First-principles data

Within DD-r2SCAN + one-dimensional multiphonon theory with HSE06 coupling, N_O–Vac_O in Ga1 In1 O4 Zn1 (P2/m) (cation-ordered structure, O site coordinated by 2 Ga + 2 Zn (mean distance 1.99 Å) and O site coordinated by 2 Ga + 2 Zn (mean distance 1.99 Å), total magnetic moment 1 μB for q = +2 and 0 μB for q = +1, metastable configuration at q = +2) (remark: the pair isn't bound at some charges; other routes probably dominate; depends on where the coupling is taken; such values missed their lab check badly, and real capture can be far faster) is found to have a direct multiphonon capture cross-section at 300 K (electron capture at charge +2) of 1.7e-23 cm².
Within HISS + one-dimensional multiphonon theory with HSE06 coupling, Sr on Hf's site next to interstitial H in monoclinic HfO2 (P21/c) (net spin 0 μB at charge +1 and 1 μB at charge 0) (remark: one charge is never the lowest (negative U); the host also self-traps holes; other routes probably dominate; such values missed their lab check badly, and real capture can be far faster) is found to have a direct multiphonon capture cross-section at 300 K (hole capture at charge 0) of 1.9e-22 cm².
Within r2SCAN + one-dimensional multiphonon theory with HSE06 coupling, a W_i center in 4H-SiC (total spin moment of 1 μB in the +1 charge state and 0 μB in the 0 charge state) (remark: other routes probably dominate; such values missed their lab check badly, and real capture can be far faster) is found to have a direct multiphonon capture cross-section at 300 K (electron capture at charge +1) of 9.7e-18 cm².
A Se_Si center in diamond cubic Si (total spin moment of 0 μB in the +2 charge state and 1 μB in the +1 charge state) was studied in r2SCAN + one-dimensional multiphonon theory with HSE06 coupling (remark: other routes probably dominate; such values missed their lab check badly, and real capture can be far faster), where its direct multiphonon capture cross-section at 300 K (hole capture at charge +1) equals 1.1e-22 cm².
A Rh_Si center in beta-Si3N4 (P6_3/m) (total spin moment of 2 μB in the -1 charge state and 3 μB in the -2 charge state) was studied in r2SCAN + one-dimensional multiphonon theory with HSE06 coupling (remark: from an extrapolated curve; other routes probably dominate; such values missed their lab check badly, and real capture can be far faster), where its direct multiphonon capture cross-section at 300 K (hole capture at charge -2) equals 5.7e-23 cm².
A N_i center in wurtzite GaN (P6_3mc) (total spin moment of 2 μB in the +1 charge state and 1 μB in the 0 charge state) was studied in HISS + one-dimensional multiphonon theory with HSE06 coupling (remark: other routes probably dominate; such values missed their lab check badly, and real capture can be far faster), where its direct multiphonon capture cross-section at 300 K (electron capture at charge +1) equals 1.7e-17 cm².